Calculated properties

[HSE06] C2In12N3P in P1 (remark: doubtful: it includes the strain energy of another functional's geometry): mixing enthalpy with respect to C2/m In6CN2 and C2/m In6CP2 = 23.65 meV/atom